DFT results

TbCuSb2 in P4/nmm | r²SCAN | mean Bader charge (Tb): 1.57 e | mean Bader charge (Cu): -0.10 e | mean Bader charge (Sb): -0.74 e
BaRhP in Cmce | r²SCAN | mean Bader charge (Ba): 1.28 e | mean Bader charge (Rh): -0.59 e | mean Bader charge (P): -0.68 e
V2FeRh5 in Pbam | r²SCAN | mean Bader charge (V): 1.24 e | mean Bader charge (Fe): 0.39 e | mean Bader charge (Rh): -0.57 e
La2SeF4 in R-3m | r²SCAN | mean Bader charge (La): 2.25 e | mean Bader charge (Se): -1.28 e | mean Bader charge (F): -0.81 e
Zr2Ni2Zn in Immm | r²SCAN | mean Bader charge (Zr): 1.39 e | mean Bader charge (Ni): -1.19 e | mean Bader charge (Zn): -0.40 e
Ra3Co(CN)3 in P63/m | r²SCAN | mean Bader charge (Ra): 1.48 e | mean Bader charge (Co): 0.05 e | mean Bader charge (C): 0.20 e | mean Bader charge (N): -1.70 e
VCrB3 in Cmcm | r²SCAN | mean Bader charge (V): 1.32 e | mean Bader charge (Cr): 0.86 e | mean Bader charge (B): -0.73 e
Sr2Pd3Sb3 in Immm | r2SCAN+rVV10 | mean Bader charge (Sr): 1.43 e | mean Bader charge (Pd): -0.63 e | mean Bader charge (Sb): -0.33 e
Cs3Tm2BiTe6 in C2/m | r2SCAN+rVV10 | mean Bader charge (Cs): 0.75 e | mean Bader charge (Tm): 1.82 e | mean Bader charge (Bi): 0.91 e | mean Bader charge (Te): -1.13 e
Sr2BiFeO6 in I4/m | r2SCAN+U | mean Bader charge (Sr): 1.64 e | mean Bader charge (Bi): 2.56 e | mean Bader charge (Fe): 1.96 e | mean Bader charge (O): -1.30 e
La5Pd2Bi in I4/mcm | r²SCAN | mean Bader charge (La): 1.09 e | mean Bader charge (Pd): -1.83 e | mean Bader charge (Bi): -1.78 e
Cs2Na(NH2)3 in P42/m | r²SCAN | mean Bader charge (Cs): 0.81 e | mean Bader charge (Na): 0.86 e | mean Bader charge (N): -1.35 e | mean Bader charge (H): 0.26 e
SiSe2 in I-42d | r2SCAN+rVV10 | mean Bader charge (Si): 2.18 e | mean Bader charge (Se): -1.09 e
Sr3Cu2Ga7 in R-3m | r²SCAN | mean Bader charge (Sr): 1.27 e | mean Bader charge (Cu): -0.36 e | mean Bader charge (Ga): -0.44 e
MoSn2 in P6222 | r²SCAN | mean Bader charge (Mo): 0.08 e | mean Bader charge (Sn): -0.04 e
Ca6Ag5In in Cmmm | r²SCAN | mean Bader charge (Ca): 1.33 e | mean Bader charge (Ag): -1.31 e | mean Bader charge (In): -1.44 e
Hf2RhCu in P4/mmm | r²SCAN | mean Bader charge (Hf): 1.48 e | mean Bader charge (Rh): -1.71 e | mean Bader charge (Cu): -1.25 e
ScFe2Si2 in I4/mmm | r²SCAN | mean Bader charge (Sc): 1.58 e | mean Bader charge (Fe): 0.02 e | mean Bader charge (Si): -0.82 e
MnFeSi in P-62m | r²SCAN | mean Bader charge (Mn): 0.55 e | mean Bader charge (Fe): -0.13 e | mean Bader charge (Si): -0.42 e
Rh2IrInB in P4/mmm | r²SCAN | mean Bader charge (Rh): -0.23 e | mean Bader charge (Ir): -0.55 e | mean Bader charge (In): 0.95 e | mean Bader charge (B): 0.05 e
Mg3ZnSn3 in Cmmm | r²SCAN | mean Bader charge (Mg): 1.50 e | mean Bader charge (Zn): -1.08 e | mean Bader charge (Sn): -1.14 e
Rb2TaCl4F2 in C2/m | r2SCAN+rVV10 | mean Bader charge (Rb): 0.88 e | mean Bader charge (Ta): 2.48 e | mean Bader charge (Cl): -0.70 e | mean Bader charge (F): -0.73 e
Ba2InSnTe5 in Cmc21 | r2SCAN+rVV10 | mean Bader charge (Ba): 1.41 e | mean Bader charge (In): 0.79 e | mean Bader charge (Sn): 0.77 e | mean Bader charge (Te): -0.87 e
Y2Co(SO4)2(TeO3)2 in P-1 | r2SCAN+U | mean Bader charge (Y): 2.35 e | mean Bader charge (Co): 1.45 e | mean Bader charge (Te): 2.41 e | mean Bader charge (S): 4.10 e | mean Bader charge (O): -1.37 e